Computed values

Sn3Hg3Se5Te (space group #99) by r2SCAN => formation energy -0.26 eV/atom
LuFeSi (space group #62) by OFR2 (remark: doubtful: it includes the strain energy of another functional's geometry) => formation energy -0.58 eV/atom
WMn2InB4 (space group Pmmm) by HSE06 (remark: doubtful: it includes the strain energy of another functional's geometry) => formation energy 0.03 eV/atom
Li4NiN2 (space group #71) by PET-OMat-S (machine-learned potential) (remark: not the ground state) => formation energy -0.34 eV/atom
WRh2 (space group #139) by PBEsol => formation energy -0.17 eV/atom
Y2CrNiGe4 (space group #38) by r2SCAN (remark: not the ground state) => formation energy -0.56 eV/atom
ThSi2-type barium digermanide by PBEsol => formation energy -0.57 eV/atom
Y4AuZn (space group P4/mmm) by WC (remark: doubtful: it includes the strain energy of another functional's geometry) => formation energy -0.39 eV/atom
Cu2GeTe3 (copper germanium telluride) (space group #43) by PBEsol => formation energy -0.06 eV/atom; vs expt.: Cu2GeTe3 (phase not stated): formation enthalpy -92 kJ/mol (298 K, EMF)
RbKHfCl6 (space group #82) by LAK => formation energy -2.36 eV/atom
CsInSe (space group #129) by HSE06 => formation energy -0.64 eV/atom
LaAuCu2 (space group #63) by optB88-vdW (remark: doubtful: it includes the strain energy of another functional's geometry) => formation energy -0.45 eV/atom
SrRu2Se6 (space group P-31m) by LAK => formation energy -0.55 eV/atom
FeSn2 (iron distannide) (space group #70) by r2SCAN+rVV10 => formation energy 0.10 eV/atom
C56H62Sn2 (space group #2) by SCAN+rVV10 (remark: doubtful: it includes the strain energy of another functional's geometry) => formation energy -0.04 eV/atom
VMoB (space group #63) by RPA@r2SCAN => formation energy -0.51 eV/atom
CaRu2BSi2 (space group #123) by PBEsol => formation energy -0.57 eV/atom
Cs2AuBi (space group Cmcm) by SevenNet-0 (machine-learned potential) => formation energy -0.46 eV/atom
SiSn (space group #221) by PET-OMat-S (machine-learned potential) => formation energy 0.49 eV/atom
YCoAlGa (space group Cmc21) by PBEsol => formation energy -0.57 eV/atom
CoSi2 (space group Pnnm) by rSCAN (remark: doubtful: it includes the strain energy of another functional's geometry) => formation energy -0.09 eV/atom; vs expt.: CoSi2 (Fm-3m): formation enthalpy -102.9 kJ/mol
Cu4AgSn (space group #12) by BEEF-vdW (remark: doubtful: it includes the strain energy of another functional's geometry) => formation energy 0.09 eV/atom
InAl3P3N (space group #25) by MS2 => formation energy -0.58 eV/atom
Nb2Rh2GaBi (space group I-42d) by MACE-MPA-0 (machine-learned potential) => formation energy -0.24 eV/atom